Within r2SCAN meta-GGA, a NbB2/β-Ga2O3(-201) stack is found to have an interface energy E_int of 0.74 J/m^2.
RhIn on GaSb(001) was studied in r2SCAN meta-GGA, where its interface energy E_int equals 0.36 J/m^2.